DFT results

AlMe2Cl adsorbed on bare Cu2O(111), coverage 0.81 per nm², intact by RPA+rSE@PBEsol//r2SCAN+rVV10 (remark: not checked against measurements; counts from the monomer, though the vapour can be largely dimers; the surface is metastable, as it has a lower form; at best metastable, as a reacted form is lower in r2SCAN+rVV10) => adsorption energy (negative if bound) -3.06 eV
bare W(110), reaction Mo(CO)6 → Mo(CO)5* + CO* (dissociative adsorption), 1.13 nm² cell by rev-vdW-DF2//r2SCAN+rVV10 (remark: not checked against measurements) => adsorption energy before reaction (negative if bound) -4.44 eV, reaction energy (from the separated reactants to the product) -5.12 eV